| crystal | system | functional | remark | result |
|---|---|---|---|---|
| Sr-site-substituted SrTiO3 in the perovskite structure (4 Ba per 8 f.u.) | one quasi-random cell, (110) film at 0% biaxial strain, space group Cc, pseudocubic axes a ≤ b | GGA-PBEsol | the same calculation in r2SCAN+rVV10 missed its lab check; for one orientation of the dopants; the cell is polar, so this may be a frozen ferroelectric's response; r2SCAN+rVV10 missed a lab check of how strain shifts anatase's soft mode; omits the quantum motion that keeps real SrTiO3 non-polar | a-axis soft-mode frequency 135 cm⁻¹; soft-mode wavenumber along b 135 cm⁻¹; frequency of the soft mode polarized along c 91 cm⁻¹; soft-mode fraction of the ionic dielectric tensor component ε_ion,aa 0.31; soft-mode fraction of the ionic dielectric constant along b 0.31; soft-mode fraction of the ionic dielectric tensor component ε_ion,cc 0.16 |
| hydroxylated α-quartz SiO2(10-10) with 7.6 vicinal Si–OH per nm² | band of the antisymmetric Si-C stretch of CH3 bonded to Si (mixed with the rock of CH3 bonded to Si; one mode per cell) at the reacting site after the step O-H* + SiMe3(NMe2) → O-SiMe3* + HNMe2, slab model with a cell area of 1.3 nm² | GGA-PBEsol | not checked against measurements; the product may have lower forms; less sure, as it couples to atoms that were held; rough, from few k-points | in-plane infrared intensity Ix + Iy per cell 210 km/mol |
| cubic BN | magnesium substitutional on boron neighboring the nitrogen vacancy, charge -1, spin 1/2, about Cs symmetry, nucleus: N with 4 B at 1.54 to 1.59 Å, 4.12 Å from the atom with the most spin, mean of 2 alike | HSE06 hybrid DFT | - | PAW-sphere p spin population of the atom 0.010 electrons |
| the product complex of the gas-phase protolysis RhCl(CO)2 + HBr → RhBr(CO)2 + HCl | singlet | PBE0-D3(BJ)//ωB97X-D3(BJ) | not checked against measurements | ΔH(298 K) relative to separated reactants -96.9 kJ mol⁻¹ |